| Crystal | Space group | Theory | Cell volume per atom [Å^3/atom] |
|---|---|---|---|
| RbSr3Cu11FeO16 | Cm | HSE06 | 14.2 |
| intermetallic Li₂CuGa₄ | P4/mmm | r2SCAN | 15.3 |
| SrCu₂SiS₄ | I4̄2m | r2SCAN+rVV10 | 19.4 |
| B₈O | R3m | r2SCAN | 7.4 |